{"compound": "tetragonal ScSnSe2I", "space_group": "I-4m2, No. 119", "system": "+1% uniaxial strain along [001]", "method": "PBE", "energy relative to the unstrained cell [meV/atom]": 0.549, "uniaxial stress, positive in tension [GPa]": 0.535}
{"compound": "monoclinic PtNi7Ge2Si6", "space_group": "Pm, No. 6", "system": "+2.4% biaxial strain in the (010) plane", "method": "MACE-MPA-0 (machine-learned potential)", "volume [Å³/atom]": 13}
{"compound": "W2Mo2S5Se3", "system": "ultrathin sheet, +2.4% uniaxial strain in its plane, at right angles to a shortest lattice vector", "method": "optB88-vdW", "theoretical band gap [eV]": 1.4}
{"compound": "orthorhombic MnCoPdNi", "space_group": "Pmmm, No. 47", "system": "-2% biaxial strain in the (100) plane", "method": "PBE", "density of states within about 0.2 eV of the Fermi level [states/eV per atom]": 1.053, "mean Fermi velocity [10⁵ m/s]": 2.685, "spin polarisation near the Fermi level [%]": -43.10, "largest spin moment on one atom [μB]": 3.355, "energy relative to the unstrained cell [meV/atom]": 6.563, "mean in-plane stress, positive in tension [GPa]": -4.033}